DFT results

We ran PBEsol on HSE06 geometries on a carbon-for-oxygen substitution paired with a carbon-for-oxygen substitution (C_O–C_O) in monoclinic hafnium(IV) oxide in P21/c (charge -1, spin 1/2, on the O site with 4 Hf at a mean 2.20 Å and the O site with 3 Hf at a mean 2.08 Å, about C1 symmetry, nucleus: Hf with 6 O at 2.10 to 2.20 Å and 1 C at 2.35 Å, 2.93 Å from the atom with the most spin) (remark: hardly checked against measurements for such a metal; the orbital term is left out, and may be large; the isotropic part lacks core polarization) and found that its isotropic ¹⁷⁷Hf hyperfine coupling a is 72.9 MHz and its axial ¹⁷⁷Hf hyperfine coupling b (A∥ = a + 2b) is 5.83 MHz.